{"formula": "8-formula-unit CaTiO3 perovskite supercell with 4 Na substituted for Ca and 4 Ta for Ti", "case": "one special quasirandom structure, stress-free, space group P1", "xc": "r²SCAN+rVV10", "remark": "not checked against measurements", "average bond length d_av of Ta [angstrom]": 1.976, "shortest bond distance involving tantalum [angstrom]": 1.937, "effective co-ordination number of tantalum": 6, "largest tantalum shift from the ideal position [angstrom]": 0.06, "largest oxygen shift from the ideal position [angstrom]": 0.53}